Calculated properties

Within r2SCAN, Pd2AuIn2 (space group P4/mbm) is found to have an electronic density of states near the Fermi level (within about 0.2 eV) of 0.318 states/eV per atom.
Within PBEsol, RuCoCu2Al6 (space group P3m1) is found to have an electronic density of states near the Fermi level (within about 0.2 eV) of 0.345 states/eV per atom, a Voigt–Reuss–Hill shear modulus of 78.56 GPa, an aggregate Young's modulus Y (VRH) of 197.0 GPa, an elastic stiffness c11 of 229.3 GPa, an elastic stiffness c12 of 88.39 GPa and an elastic stiffness c13 of 70.29 GPa.